Calculated properties

| crystal | system | functional | La off-site displacement Δr [Å] |
|---|---|---|---|
| rock-salt magnesia | La substituting for Mg (La_Mg), defect charge of +1 | r2SCAN | 0.00 |